{"compound": "Hf2ZrPd3Zn6", "space_group": "Imm2", "method": "r²SCAN+rVV10", "formation energy [eV per atom]": -0.5}
{"compound": "orthorhombic ZrTi2GeO8", "space_group": "Pmmm", "method": "hybrid DFT (HSE06)", "remark": "doubtful: it includes the strain energy of another functional's geometry", "energy of mixing from Zr3GeO8 and Ti3GeO8 in the Pmmm structure [meV/atom]": 41.43}
{"compound": "Rh2AgIn", "space_group": "P4/mmm", "method": "SCAN+rVV10", "formation energy [eV per atom]": 0.0}
{"compound": "monoclinic BeAt2", "space_group": "C2/c", "method": "r²SCAN+D3(BJ)", "lattice constant a [Å]": 8.759, "lattice constant b [Å]": 11.65, "lattice constant c [Å]": 6.181, "density [g/cm³]": 6.371, "mean distance to the nearest neighbour [Å]": 2.521, "mean distance from Be to its 4 nearest neighbours [Å]": 2.521}